Calculated properties

Fddd Ag2SeO4(011) on R3m BaTiO3(11-20); r²SCAN+rVV10 with HSE06 band edges; valence band discontinuity ΔE$_v$ (positive if higher in Ag$_2$SeO$_4$) -0.239 eV; conduction band discontinuity ΔE$_c$ (positive if higher in Ag$_2$SeO$_4$) -1.87 eV
Ca$_5$As$_4$P$_4$ (space group C2/m); an estimate of the branch point (r²SCAN); branch-point energy E$_{BP}$ above the valence-band edge 0.64 eV
vertical WTe$_2$/GaGeTe heterostructure of monolayers; r²SCAN+rVV10; adhesion energy 14.7 meV/Å^2; interlayer distance d 3.91 Å; potential step due to the interface dipole 0.0219 eV
Cmce Ba2PdF6(100) on I-42d ZnSnSb2(100); r²SCAN+rVV10; work of separation (WoS) 0.534 J m⁻²; minimum interfacial distance 1.97 Å; interface dipole potential step ΔV -0.235 eV
bilayer CrSiSe3; r²SCAN+rVV10; perpendicular interlayer spring constant per unit area (k$_⊥$) 52.4 GPa/nm; shear-mode force constant per unit area 12.8 GPa/nm; vertical gap between the layers' outermost atomic centres 3.31 Å
AlGaN (Al fraction 0.1875)/AlGaN (Al fraction 0.6875) heterojunction, pseudomorphic on Al$_{0.1875}$Ga$_{0.8125}$N(10−10); HSE06 + SOC; conduction band discontinuity ΔE$_c$ (positive if higher in Al$_{0.6875}$Ga$_{0.3125}$N) 0.520 eV; calculated band gap of Al$_{0.1875}$Ga$_{0.8125}$N 3.62 eV; calculated band gap of Al$_{0.6875}$Ga$_{0.3125}$N 4.41 eV
In0.875Al0.125P/MgS0.8125Te0.1875 on InP(110); HSE06 + SOC (remark: this method failed a lab check: barrier for electrons); conduction band discontinuity ΔE$_c$ (positive if higher in MgS$_{0.8125}$Te$_{0.1875}$) 0.685 eV
Amm2 KNbO3(100) on Fm-3m Mg2Sn(111), fit 2; r²SCAN+rVV10; work of separation (WoS) 0.667 J m⁻²; minimum interfacial distance 1.91 Å; interface dipole potential step ΔV -1.29 eV